HfZrC(11-20) surface in P3m1, 4.9-Å-thick slab by r2SCAN+SOC -> density of electronic states g(E) within roughly 0.2 eV on either side of the Fermi level 0.933 states/eV per atom
Rb2SnAs2 in Ibam, Ge substituting for As, 1 in 12 by DFT-r2SCAN -> energy of substitution 1.37 eV
Co5Si(110) surface in P4/mmm, 5.4-Å-thick slab by DFT-PBEsol -> surface energy γ 2.50 J/m²
ordered HfTa0.25Nb0.75N2 in Pm, neutral vacancy on the hafnium sublattice (V_{Hf}) (site 2 of 4), periodic cell with 32 atoms by r2SCAN+SOC -> density of electronic states g(E) within roughly 0.4 eV on either side of the Fermi level 0.329 states/eV per atom
HfTa2MoC4 in I-4m2 by DFT-r2SCAN -> a 4.481 angstrom, lattice parameter c 8.940 angstrom
NbRu3Co2Al4 in P4mm, (110) surface, 8.5 Å film by DFT-HSE06 -> density of electronic states g(E) within roughly 0.2 eV on either side of the Fermi level 0.348 states/eV per atom
Hf2Sn3Se10 in C2/m, atomically thin sheet, layer number N = 1 by HSE03 (remark: doubtful) -> E_vac − E_CBM 6.03 eV
plutonium (Pu) in Fddd, (001) surface plane, 10.5-Å-thick slab by DFT-HSE06 -> density of electronic states g(E) within roughly 0.2 eV on either side of the Fermi level 1.116 states/eV per atom
Na2AgCl3(110) surface in I4/mmm, 11.1-Å-thick slab by N12-SX -> E_vac − E_CBM 2.39 eV
Zr5Ge3 in P6_3/mcm, tantalum dopant on a zirconium site (Ta_{Zr}) (15-fold site), x_Ta = 10% by DFT-r2SCAN -> a 8.055 angstrom, lattice parameter c 5.580 angstrom, average nearest-neighbor distance at the 15-coordinate dopant site 3.222 angstrom, volumetric strain based on volume per atom -1.834 %
ZrPd6Zn in P4/mmm by DFT-PBEsol -> density of electronic states g(E) within roughly 0.4 eV on either side of the Fermi level 0.651 states/eV per atom
delafossite silver aluminium oxide in R-3m, rhodium dopant on a silver site (Rh_{Ag}), 1 of 7 replaced by DFT-HSE06 -> theoretical HOMO-LUMO energy gap ΔEHL 1.161 eV, net spin magnetization integrated over the cell 0.000 μB, maximum atom-resolved spin moment 0.000 μB
Ti4BiN2S in P-6m2, (11-20) surface, 4.8 Å film by HSE12 -> density of electronic states g(E) within roughly 0.2 eV on either side of the Fermi level 0.328 states/eV per atom
CdPb3S4 in Pm-3m by DFT (LDA) -> density of electronic states g(E) within roughly 0.4 eV on either side of the Fermi level 0.116 states/eV per atom
La2RhIn8 in Cmmm by DFT-r2SCAN -> a 6.668 angstrom, b 6.698 angstrom, lattice parameter c 12.41 angstrom
InAlS3 in P6_3/mmc, neutral vacancy on the indium sublattice (V_{In}), supercell size: 30 atoms, reference: pure elements by DFT (LDA) (remark: doubtful: it includes the strain energy of another functional's geometry) -> energy of formation 5.03 eV
CoNiAs(110) surface in F-43m, 7.6-Å-thick slab by vdW-DF3-opt1 (remark: doubtful: it includes the strain energy of another functional's geometry) -> surface energy γ 1.63 J/m²
Hf5CuZn4(101) surface in P4/mmm, 9.5-Å-thick slab by HSEsol (remark: doubtful: it includes the strain energy of another functional's geometry) -> surface energy γ 2.26 J/m²
PbSn3Te4 in Cmmm by DFT-PBEsol -> incompressibility 46 GPa
AuAg4Zn4 in I4/mmm, (110) surface, 18.6 Å film by DFT-PBEsol -> density of electronic states g(E) within roughly 0.2 eV on either side of the Fermi level 0.297 states/eV per atom
ordered Rb0.8K0.2I in Immm, neutral hydrogen interstitial (H_{i}), periodic cell with 30 atoms by MN15-L -> net spin magnetization integrated over the cell 1 μB
wurtzite indium mononitride(10-10) surface in P6_3mc, 12.3-Å-thick slab by DFT (LDA) -> ionisation energy 5.45 eV
LiH4AsCO3 in P2_1/c by r2SCAN+D3(BJ) -> average electron effective mass 0.55 m_e
Ni5AsTe2, phosphorus dopant on an arsenic site (P_{As}) in a sheet, 1 of 4 replaced by DFT-HSE06 -> theoretical HOMO-LUMO energy gap ΔEHL 0.000 eV
Nb2MoCrN4 in C2/m, neutral native nitrogen interstitial (N_{i}), supercell size: 32 atoms, reference: pure elements by DFT-PBEsol (remark: doubtful: the cell isn't fully relaxed) -> energy of formation 2.80 eV
FeRh2In in Fm-3m by DFT-PBEsol -> atomic volume 14.6 A^3/atom
Cr3GaHfSe8 in R3m, neutral vacancy on the selenium sublattice (V_{Se}) (next to 3 Cr), periodic cell with 26 atoms by DFT-HSE06 (remark: doubtful: the moment doesn't fit the electron count, so bands are partly filled on this k-mesh) -> theoretical HOMO-LUMO energy gap ΔEHL 0.000 eV, net spin magnetization integrated over the cell 19.75 μB, maximum atom-resolved spin moment 3.555 μB
MgYAu2 in P4/mmm by PET-OMat-S (machine-learned potential) -> Voigt–Reuss–Hill shear modulus 23.41 GPa, E_Hill 63.33 GPa, elastic stiffness c11 86.89 GPa, elastic stiffness c12 54.43 GPa, elastic stiffness c13 67.82 GPa, elastic stiffness c33 103.8 GPa
Fe6AlGaB in P-6 by DFT-r2SCAN -> net spin moment 1.64 μB per atom
Ti2Pd2InBi(110) surface in I-42d, 6.6-Å-thick slab by WC -> E_vac − EF 3.85 eV
PdGe3P2 in P1 by DFT-PBEsol -> density of electronic states g(E) within roughly 0.4 eV on either side of the Fermi level 0.171 states/eV per atom
A15 Mo3Pt in Pm-3n by DFT-HSE06 -> density of electronic states g(E) within roughly 0.4 eV on either side of the Fermi level 0.800 states/eV per atom